We ran r2SCAN+rVV10 on cesium tetrabromogallate (No. 62) and found that its conduction-band effective mass is 0.61 mₑ.
When Cs₃FeS₃ (No. 64) is calculated with r2SCAN+rVV10, the conduction-band effective mass is 37.00 mₑ.
We ran DFT-r2SCAN on thorium nitride chloride (No. 129) and found that its conduction-band effective mass is 0.72 mₑ.
When HgSbF₆ (No. 132) is calculated with DFT-r2SCAN, the conduction-band effective mass is 0.88 mₑ.
When Zn₂(AsO₄)(OH) (No. 2) is calculated with DFT-r2SCAN, the conduction-band effective mass is 0.37 mₑ.
We ran r2SCAN+U+rVV10 on KNaCo2Br8 (P1) and found that its conduction-band effective mass is 11.00 mₑ.
We ran r2SCAN+rVV10 on RbCrP₂Se₅S₂ (No. 5) and found that its conduction-band effective mass is 3.90 mₑ.
When rhombohedral chromium(III) sulfide is calculated with DFT-r2SCAN, the conduction-band effective mass is 1.00 mₑ.
We ran r2SCAN+rVV10 on C₈H₁₆BaN₄O₉S₂ (No. 2) and found that its conduction-band effective mass is 35.00 mₑ.
We ran r2SCAN+rVV10 on tetrahydroxydiboron (No. 14) and found that its conduction-band effective mass is 1.50 mₑ.
When Ca2AsPO7 (Cm) is calculated with DFT-r2SCAN, the conduction-band effective mass is 0.59 mₑ.
When Ba₃Ga₂SnO₈ (No. 164) is calculated with DFT-r2SCAN, the conduction-band effective mass is 0.39 mₑ.
When K₃NaW₂O₈ (No. 15) is calculated with DFT-r2SCAN, the conduction-band effective mass is 2.80 mₑ.
We ran DFT-r2SCAN on La₄Hf₃O₁₂ (No. 2) and found that its conduction-band effective mass is 1.30 mₑ.
When SiO2 (P213) is calculated with DFT-r2SCAN, the conduction-band effective mass is 0.56 mₑ. As measured, SiO2 (amorphous) has an electron mass of 0.5 m_e (film, tunnelling effective mass, thermally grown thin oxide, Fowler-Nordheim tunnelling).
We ran DFT-r2SCAN on skutterudite Co₂Ge₃S₃ (No. 148) and found that its conduction-band effective mass is 1.80 mₑ.
When CaFe₂O₂(AsO₄)₂ (No. 12) is calculated with r2SCAN+U, the conduction-band effective mass is 7.90 mₑ.
When α-Li₄Zn(PO₄)₂ is calculated with DFT-r2SCAN, the conduction-band effective mass is 0.64 mₑ.
When K3Ac2BiSe6 (C2/m) is calculated with r2SCAN+rVV10, the conduction-band effective mass is 1.10 mₑ.
When Cs₂PbZn₂Te₄ (No. 12) is calculated with r2SCAN+rVV10, the conduction-band effective mass is 0.35 mₑ.
When LiTlReCl6 (P-31c) is calculated with r2SCAN+rVV10, the conduction-band effective mass is 7.80 mₑ.
We ran DFT-r2SCAN on CaTi₂TeO₈ (No. 12) and found that its conduction-band effective mass is 1.40 mₑ.
We ran r2SCAN+rVV10 on RbEu2I5 (P21/c) and found that its conduction-band effective mass is 1.50 mₑ.
We ran r2SCAN+rVV10 on Cs₃Sc₂NpS₆ (No. 12) and found that its conduction-band effective mass is 0.57 mₑ.
When PbP₇ (No. 14) is calculated with DFT-r2SCAN, the conduction-band effective mass is 0.71 mₑ.
We ran DFT-r2SCAN on SmDyEr₂N₄ (No. 10) and found that its conduction-band effective mass is 0.19 mₑ.
We ran DFT-r2SCAN on CaY₂ZrO₆ (No. 146) and found that its conduction-band effective mass is 2.10 mₑ.
We ran DFT-r2SCAN on Li₂PmCoH₈ (No. 164) and found that its conduction-band effective mass is 0.66 mₑ.
When TlPtF₆ (No. 148) is calculated with DFT-r2SCAN, the conduction-band effective mass is 11.00 mₑ.
We ran r2SCAN+rVV10 on KNaMg₂Sb₂ (No. 99) and found that its conduction-band effective mass is 0.55 mₑ.
When La₂InSbO₇ (No. 74) is calculated with DFT-r2SCAN, the conduction-band effective mass is 0.40 mₑ.
We ran DFT-r2SCAN on Cs₂RhU₃O₁₂ (No. 166) and found that its conduction-band effective mass is 16.00 mₑ.